DFT results

crystal & space group & theory & result \\
\hline
Hg$_2$P$_2$O$_7$·2H$_2$O & #2 & r²SCAN & effective electron mass at 20° to the ab-plane normal 0.48 m_e; electron effective mass m$_e$* at 22° to [1$\bar{1}$1] 0.53 m_e; electron effective mass m$_e$* at 16° to [110] 0.58 m_e \\
β-sodium ferrite & - & r²SCAN+U shifted to the HSE06 gap & direct absorption edge (α = 1 μm⁻¹) 4.69 eV; calculated absorption onset energy minus bandgap 0.03 eV; direct absorption edge (α = 10 μm⁻¹) 4.79 eV; optical absorption coefficient for vertical transitions at a wavelength of 589 nm 0.00 per μm; maximum theoretical PV efficiency for a 0.5-micrometer-thick absorber (direct absorption only) 0.0 % \\
PdBr$_4$Cl & #2 & r²SCAN+rVV10 & m*$_h$ (18° off [110]) 5.7 m_e; m*$_h$ (9° off [1$\bar{1}$0]) 14 m_e; m$_h$ at 19° to the (001) plane normal 19 m_e \\
magnesium manganese oxide (MgMn$_4$O$_8$) & #44 & r²SCAN+U & Mn 3d electron count per atom (filled states) 4.8; centre of gravity of the occupied Mn 3d states with respect to the top of the valence band -4.51 eV; O 2p electron count per atom (filled states) 5.0; centre of gravity of the occupied O 2p states with respect to the top of the valence band -4.00 eV \\
C$_5$H$_4$NBr$_3$ & #12 & r²SCAN+rVV10 & formation energy relative to the convex hull 248 meV atom⁻¹; cohesive energy per atom 4.43 eV atom⁻¹; mass density 2.60 g/cm^3 \\
barium cerium iron sulfide (BaCe$_2$FeS$_5$) & #140 & r²SCAN & opposite-spin valence band edge below the VBM 0.11 eV; opposite-spin conduction band edge above the CBM 0.19 eV \\
copper tantalum selenide (CuTa$_2$Se$_5$) & #63 & r²SCAN+rVV10 & optical absorption per unit volume of a small spherical particle in water between 400 and 700 nm 14 μm²/μm³; optical absorption per unit volume of a small spherical particle in water between 700 and 1350 nm 5.9 μm²/μm³ \\
strontium bismuth indium telluride (Sr$_2$BiInTe$_5$) & #36 & r²SCAN+rVV10 & formation energy relative to the convex hull 13 meV atom⁻¹; cohesive energy per atom 3.49 eV atom⁻¹; mass density 6.09 g/cm^3; formation enthalpy with spin-orbit coupling -1.060 eV atom⁻¹ \\
ordered CaAuIn$_{1.5}$Ga$_{0.5}$ & #8 & r²SCAN & ΔE$_f$ -0.63 eV atom⁻¹ \\
RuP$_3$O$_9$ & #14 & r²SCAN & B/G ratio 1.47; longitudinal sound velocity 5.74 km/s; transverse wave speed c$_T$ 3.43 km/s; mean sound speed 3.80 km/s; Θ$_D$ 457 K; minimum lattice contribution to the thermal conductivity 1.1 W/(m·K) \\
Zr$_5$TaRh$_6$ intermetallic & #12 & r²SCAN & mean Bader basin volume V$_{Bader}$ of Zr 13.8 Å3; mean Bader basin volume V$_{Bader}$ of Ta 13.3 Å3; mean Bader basin volume V$_{Bader}$ of Rh 21.9 Å3 \\
barium silver magnesium fluoride (BaAg$_2$MgF$_6$) & #14 & r²SCAN & ΔE$_f$ -2.80 eV atom⁻¹ \\